First-principles data

hcp Cu; DFT-r2SCAN; bulk modulus: 160 GPa [experiment: Cu (Fm-3m): bulk modulus = 140 GPa (293 K, soft)]
chalcopyrite CuGaS2; DFT-r2SCAN; bulk modulus: 86 GPa [experiment: bulk modulus = 97 GPa (chalcopyrite)]